Within MACE-MPA-0 (machine-learned potential), tetragonal La2ScAlO6 [P4/mmm, #123] (at 1.5 GPa) is found to have a volume of 12.2 Å³ per atom.
BaSrF2Cl2 [Imma] was studied in PET-MAD-S 1.6 (machine-learned potential), where its volume equals 21.8 Å³ per atom.